Simulation summary

Q: What does r2SCAN+rVV10 give for the band of the Hf-C stretch of CH bonded to two C and Hf (mixed with the skeletal bend at CH bonded to two C and Hf; 2 modes per cell) at the reacting site after the step O-H* + HfCp2Me2 → O-Hf(C5H5)2Me* + CH4 on OH-terminated α-cristobalite SiO2(101) with 4.9 single Si-OH groups per nm² (slab model with a cell area of 1.6 nm²) (remark: not checked against measurements; the product may have lower forms; less sure, as it couples to atoms that were held)?
A: The integrated IR absorption intensity per cell, polarised along the surface normal is 1.8 km/mol.

Q: What does r2SCAN+rVV10 give for the band of the symmetric Ge-H stretch of GeH3 bonded to Ge (one mode per cell) at the reacting site after the step Ge2H6(g) → Ge2H5* + H* (at the two atoms of one dimer (bare Si and bare Ge)) on Si(001)-(2×1) slab with the remaining surface sites passivated by hydrogen (slab model with a cell area of 2.4 nm²) (remark: not checked against measurements; the product may have lower forms)?
A: The integrated IR absorption intensity per cell, polarised along the surface normal is 1.3 km/mol.

Task: estimate the DFT (PBEsol) result for the band of the bend of OH bonded to three La (the 2nd highest in wavenumber of 3 such; one mode per cell) at the reacting site before the step O-HfCl3* + H2O → O-HfCl2(OH)* + HCl (earlier: HfCl4 binds at O-H and loses Cl as HCl) on hydroxyl-covered (0001) facet of hexagonal-phase La2O3 (10.0 OH/nm²) (slab model with a cell area of 1.2 nm²) (remark: not checked against measurements; one of several forms of this termination; less sure, as it couples to atoms that were held; rough, from few k-points).
Answer: I_IR per cell (in-plane, x + y) 290 km/mol

Task: estimate the rev-vdW-DF2 result for the band of the antisymmetric deformation of CH3 bonded to three Ru (6 modes per cell) at the reacting site after the step AlMe2* → AlMe* + Me* (earlier: AlMe3 monomer dissociates at its bond to Me) on uncovered (0001) face of ruthenium (slab model with a cell area of 1.0 nm²) (remark: not checked against measurements; one Me had left the Al atom beforehand, which the equation doesn't show; the product may have lower forms).
Answer: integrated IR absorption intensity per cell, polarised along the surface normal 0.3 km/mol

Q: What does DFT (PBEsol) give for the band of the scissor of NH2 bonded to Si (2 modes per cell) at the reacting site after the step N-H* + SiPh(OMe)3 → N-SiPh(OMe)2* + MeOH on NH2/NH-terminated β-Si3N4(0001) (6.0 NH2 nm⁻², 6.0 NH nm⁻²) (slab model with a cell area of 1.5 nm²) (remark: not checked against measurements; the product may have lower forms; rough, from few k-points)?
A: The I_IR per cell (in-plane, x + y) is 11 km/mol.

Task: estimate the DFT (PBEsol) result for the band of the wag of SiH2 bonded to two O (mixed with the antisymmetric Si-O stretch of O bonded to Ga and Si; one mode per cell) at the reacting site after the step O-H* + O-SiH3* → (O)2SiH2* + H2 (earlier: SiH3(NiPr2) binds at O-H and loses NiPr2 as HNiPr2) on amorphous InGaZnO4 with 6.9 OH per nm² (1.2 nm² cell) (remark: not checked against measurements; one small patch, and a learned potential made the glass; the product may have lower forms).
Answer: integrated IR absorption intensity per cell, polarised along the surface normal 0.0 km/mol

Task: estimate the DFT (PBEsol) result for the band of the bend of OH bonded to two Hf (the higher in wavenumber of 2 such; one mode per cell) at the reacting site after the step O-H* + ZrCl4 → O-ZrCl3* + HCl on hydroxylated m-HfO2(-111) with 2.3 terminal and 2.3 bridging OH groups per nm² (slab model with a cell area of 1.3 nm²) (remark: not checked against measurements; the product may have lower forms).
Answer: integrated IR absorption intensity per cell, polarised along the surface normal 0.3 km/mol

Task: estimate the rev-vdW-DF2 result for the band of the twist of CH2 bonded to C and three Mo (mixed with the antisymmetric deformation of CH3 bonded to C; rock of CH3 bonded to C; one mode per cell) at the reacting site after the step ZnEt2 → ZnEt* + Et* on uncovered (110) face of molybdenum (slab model with a cell area of 1.1 nm²) (remark: not checked against measurements; the product may have lower forms).
Answer: integrated IR absorption intensity per cell, polarised along the surface normal 0.0 km/mol